Computed values

O-covered Pt(111) (0.25 ML, fcc sites, 2×2), surface Pt atom (bonded to 9 Pt, and to O of the adsorbate; 1.2 Å below the adsorbate-free surface's top heavy atom) beside reacted acetic acid (split into C2H3O (on O and Pt) and OH (on Pt)), coverage = 0.94/nm2 by RPBE ΔSCF on r2SCAN+rVV10 geometries (remark: other products may be lower) → EB(Pt 4f7/2) (EF = 0, calibrated to one experimental line) 71.12 eV, Pt 4f7/2 binding energy shift relative to the substrate peak 0.06 eV